{"formula": "hydrogenated amorphous silicon carbonitride (SiCN:H) with 39% H (modelled as Si36N22C28H54)", "case": "reaction Si-H + NH3 → Si-NH2 + H2 of one molecule with one Si-H bond, at one 1.49 Å bond picked as typical, with the attacked Si bonded to 2 H and 2 C, and the leaving H to 1 Si", "xc": "r2SCAN on r2SCAN+rVV10 geometries", "remark": "not checked against measurements; the glass is a bond-switching model; includes a lasting rearrangement of the glass", "pre-reaction complex (PRC) formation energy from the free gas molecule and the empty glass host [eV]": -0.02}
{"formula": "SiO2 (amorphous)", "case": "reaction Si-O + H2S → Si-SH + H-O of one molecule with one Si-O bond, for cleavage of one 1.64 Å bond selected for a low transition-state energy, where the attacked Si has 4 O neighbors and the departing O has 2 Si neighbors, with an Si–O–Si angle of 128°", "xc": "r2SCAN on r2SCAN+rVV10 geometries", "remark": "not checked against measurements; a learned potential made the glass", "pre-reaction complex (PRC) formation energy from the free gas molecule and the empty glass host [eV]": -0.09}
{"formula": "OSG (SiCOH) with two methyl groups per three Si atoms (modeled as Si27C18O45H54)", "case": "reaction Si-O + H2 → Si-H + H-O of one molecule with one Si-O bond, for one 1.64 Å Si–O bond selected for low transition-state energy, attacked Si coordinated by 3 O and 1 C, leaving O by 2 Si, Si–O–Si angle 127°", "xc": "rev-vdW-DF2 on r2SCAN+rVV10 geometries", "remark": "not checked against measurements; the glass is a bond-switching model", "pre-reaction complex (PRC) formation energy from the free gas molecule and the empty glass host [eV]": 0.09}
{"formula": "a-SiC:H (42 at.% H, Si40C44H60)", "case": "reaction Si-C + HF → Si-F + H-C of one molecule with one Si-C bond, at one 1.91 Å bond picked for a low product, with the attacked Si bonded to 1 H and 3 C, and the leaving C to 1 H and 3 Si at angles of 101°, 103° and 131° to the bond", "xc": "r2SCAN on r2SCAN+rVV10 geometries", "remark": "not checked against measurements; the glass is a bond-switching model", "pre-reaction complex (PRC) formation energy from the free gas molecule and the empty glass host [eV]": -0.16}
{"formula": "phosphosilicate glass with one P to eight Si (modelled as Si32P4O74)", "case": "reaction Si-O + HCl → Si-Cl + H-O of one molecule with one Si-O bond, at one 1.63 Å bond picked for a low transition state, with the attacked Si bonded to 4 O, and the leaving O to 2 Si at an angle of 127° to the bond", "xc": "r2SCAN+rVV10", "remark": "not checked against measurements; the glass is a bond-switching model", "pre-reaction complex (PRC) formation energy from the free gas molecule and the empty glass host [eV]": -0.37}
{"formula": "BPSG with an atomic ratio B:P:Si = 3:2:14 (modeled as Si28B6P4O75)", "case": "reaction P-O + H2 → P-H + H-O of one molecule with one P-O bond, at one 1.57 Å bond selected for low product energy, attacked P coordinated by 4 O, leaving O by 1 P and 1 Si, P–O–Si angle 163°", "xc": "PBE0-D3(BJ) on r2SCAN+rVV10 geometries", "remark": "not checked against measurements; the glass is a bond-switching model", "pre-reaction complex (PRC) formation energy from the free gas molecule and the empty glass host [eV]": -0.11}